{"compound": "rhombohedral Sc-Rh-Pd-Au compound Sc4RhPd2Au", "space_group": "R-3m", "system": "neutral vacancy on the Rh sublattice, 32-atom cell", "method": "DFT-r2SCAN", "D(E) averaged from about 0.4 eV below to about 0.4 eV above EF [states/eV per atom]": 0.637}
{"compound": "Nb7AlB6", "space_group": "P-1", "system": "far pair", "method": "r2SCAN+D3(BJ)", "D(E) averaged from about 0.4 eV below to about 0.4 eV above EF [states/eV per atom]": 0.246}
{"compound": "orthorhombic Ti-Nb-Al compound Ti3Nb3Al10", "space_group": "Cmmm", "method": "r2SCAN+SOC", "D(E) averaged from about 0.4 eV below to about 0.4 eV above EF [states/eV per atom]": 0.483}
{"compound": "trigonal Ba3Sc2TaO9 (barium scandium tantalum oxide)", "space_group": "P-3m1", "system": "neutral Ta self-interstitial, 30-atom cell", "method": "DFT-HSE06", "D(E) averaged from about 0.4 eV below to about 0.4 eV above EF [states/eV per atom]": 0.056}
{"compound": "NbMo3Se6Te2", "space_group": "P3m1", "method": "r2SCAN-L", "D(E) averaged from about 0.4 eV below to about 0.4 eV above EF [states/eV per atom]": 0.265}
{"compound": "hcp barium", "space_group": "P63/mmc", "system": "neutral interstitial Ne atom, 36-atom cell", "method": "DFT-PBEsol", "D(E) averaged from about 0.4 eV below to about 0.4 eV above EF [states/eV per atom]": 1.653}
{"compound": "monoclinic ZrTi2SnSe8 (zirconium titanium tin selenide)", "space_group": "C2/m", "system": "neutral Sn-on-Ti antisite defect, 36-atom cell", "method": "HSE12s", "D(E) averaged from about 0.4 eV below to about 0.4 eV above EF [states/eV per atom]": 0.116}
{"compound": "tetragonal CaRuB (calcium ruthenium boride)", "space_group": "P4/nmm", "method": "MVS", "D(E) averaged from about 0.4 eV below to about 0.4 eV above EF [states/eV per atom]": 0.527}
{"compound": "tetragonal Ta-Rh-Pt compound Ta5RhPt4", "space_group": "P4/mmm", "method": "TM", "D(E) averaged from about 0.4 eV below to about 0.4 eV above EF [states/eV per atom]": 0.635}
{"compound": "tetragonal Y-Ti-Rh compound YTi2Rh2", "space_group": "I4/mmm", "system": "neutral Ti-on-Rh antisite defect, 25-atom cell", "method": "optB88-vdW", "D(E) averaged from about 0.4 eV below to about 0.4 eV above EF [states/eV per atom]": 0.965}
{"compound": "tetragonal V-W-Pd compound VWPd4", "space_group": "P4/mmm", "method": "DFT-r2SCAN", "D(E) averaged from about 0.4 eV below to about 0.4 eV above EF [states/eV per atom]": 0.824}
{"compound": "Pd2AuZn6", "space_group": "P-62m", "system": "neutral Pd-on-Zn antisite (12-fold site), 27-atom cell", "method": "DFT-r2SCAN", "D(E) averaged from about 0.4 eV below to about 0.4 eV above EF [states/eV per atom]": 0.310}